Simulation summary

HSE06 predicts that Al₂SiSe (space group I4̄2d) has a theoretical Eg of 1.78 eV. r2SCAN gives Ta₂V₆Fe₄Ru₁₂ZnGe₇ (space group F4̄3m) a volume of 13.4 Å³ per atom. r2SCAN gives GaNbO₂ (space group P1̄) a net magnetic moment μ of 0.00 μ_B/atom. r²SCAN+rVV10 predicts that Nb2Te3 (space group P63/mmc) has a volume of 24.9 Å³ per atom. AFQMC on cohesion (with the RPA's size correction) gives NaLi₃Sr₂S₄ (space group P3m1) an E_coh (AFQMC) of 3.95 eV per atom. HSE06 predicts that Cs₂Na₂Tc₂O₃(PO₄)₂ (space group P6₃/m) has a maximum local magnetic moment of 1.47 μ_B and a Js of 0.00 T. r2SCAN gives Y₂MgAl₄TiO₁₂ (space group Pm) a ΔHf of -3.38 eV per atom. r2SCAN gives BaCoZnAs₂ (space group I4̄m2) a maximum local magnetic moment of 2.02 μ_B, a Js of 0.00 T, a magnitude of the spin polarization at the Fermi level of 0.00 % and an E(lowest non-FM order) − E(FM) of -163 meV per magnetic atom. PBEsol+DMFT at 600 K with a fixed double counting, paramagnetic gives Ti₅Co₂AgC₅ (space group Pmma) (double counting: fixed, bands: pbesol, kelvin: 600) a charge gap of the paramagnetic DMFT solution of 0.0 eV, a ratio of the DMFT effective mass to the band mass of 2.01, a DMFT Sommerfeld coefficient Cel/T per formula unit of 50.3 mJ/(mol K²), a largest long-lived local moment of the paramagnet along a single axis from dynamical mean-field theory of 0.77 μ_B and a maximum root-mean-square z component of the instantaneous local moment in DMFT of 1.57 μ_B. r2SCAN gives Er8Lu4C9 (space group I-42d) (no spin) a ΔHf of -0.49 eV per atom. r²SCANh gives lithium aluminum hydride (space group Pnc2) a net magnetic moment μ of 0.00 μ_B/atom. r2SCAN predicts that TaRh₃Si (space group C2/m) has a ΔHf of -0.74 eV per atom. r²SCAN+rVV10 predicts that Ni₂HfZrS₆ (space group I4₁md) has a ΔHf of -1.19 eV per atom. r²SCAN+rVV10 predicts that Co₃AsP (space group Fd3̄m) has a net magnetic moment μ of 0.00 μ_B/atom. r2SCAN gives HfW₄C₅(011̄2) surface (space group R3m) a specific surface energy of 3.14 J m-2. r²SCAN+rVV10 gives InPa₂S₆(101̄0) surface (space group P3̄) a specific surface energy of 0.57 J m-2. r²SCAN+rVV10 predicts that ScIn3S6 (space group I41/amd) (no spin) has a ρ of 4.13 g/cm³ and an atomization energy per atom of 4.17 eV per atom. r2SCAN gives BaIr₂Si₂ (space group I4/mmm) (NM calculation) a ρ of 9.56 g/cm³, an atomization energy per atom of 5.75 eV per atom and a DOS(EF) of 0.354 per eV per atom. r2SCAN predicts that CuInO (space group P3) has a ρ of 7.91 g/cm³, an E_compound − E_competing phases of 93 meV/atom, an atomization energy per atom of 3.99 eV per atom and a DOS(EF) of 0.14 per eV per atom. r2SCAN gives Hf₂Zr₂Mo₃Mn₅ (space group P6̄m2) a modulus of rigidity (G) of 69 GPa and a modulus of elasticity of 173 GPa. r²SCAN+rVV10 predicts that ScMo₂Co₃Ge₃(1 3 0) surface (space group Imm2) (NM calculation) has a specific surface energy of 2.74 J m-2. r²SCAN+rVV10 gives La2Ni2Se5 (space group Cmc21) a net magnetic moment μ of 0.00 μ_B/atom. HSE06 predicts that Sr3Sc2O6 (space group R-3c) has a ΔHf of -3.19 eV per atom. r²SCAN+rVV10 gives Cs₅CuGaSb₃ (space group R3m) a net magnetic moment μ of 0.00 μ_B/atom.